DFT results

With PBEsol, we obtain for Na2SnCPO7 (P21/m) a calculated band gap Eg of 0.00 eV.

With rev-vdW-DF2, we obtain for Nb3MoSe8 (niobium molybdenum selenide) (Pmm2) a calculated band gap Eg of 0.00 eV.